Task: estimate the r2SCAN result for Ti3SiO in No. 63.
Answer: formation energy -1.60 eV/atom